Simulation summary

amorphous InGaZnO4, O atom (bonded to 2 In, 1 Ga and 1 Zn; 3.48 Å from the defect) at interstitial H (charge +1; as a hydroxyl; nearest metals Zn at 2.3 Å, Zn at 2.4 Å, Zn at 2.5 Å, In at 2.5 Å and In at 2.7 Å) / LAK on r2SCAN geometries (remark: such values missed their lab check; a learned potential made the glass) / C_Q(¹⁷O): 1.43 MHz